DFT results

| crystal | functional | remark | volumetric mass density [g/cm^3] | modulus of elasticity [GPa] | average cation CN | mean bond length [angstrom] | formation energy [eV atom⁻¹] |
|---|---|---|---|---|---|---|---|
| silicon yttrium magnesium oxynitride glass (Y/(Si+Y+Mg) = 0.27, Mg/(Si+Y+Mg) = 0.07, N/(N+O) = 0.3) | r²SCAN+rVV10 | a learned potential made the glass | 3.487 | 121.544 | 4.715 | 1.955 | -2.619 |